{"formula": "Mg9Zn10SnTe20", "sg": "I-4, #82", "xc": "r²SCAN", "bulk modulus [GPa]": 42}
{"formula": "BiSb3S6", "sg": "Pmc21", "xc": "r²SCAN+rVV10", "bulk modulus [GPa]": 32}
{"formula": "Sc3CO2", "sg": "P-3m1, #164", "xc": "r²SCAN", "bulk modulus [GPa]": 168}
{"formula": "YInAl2O6", "sg": "Pmc21, #26", "xc": "r²SCAN", "bulk modulus [GPa]": 215}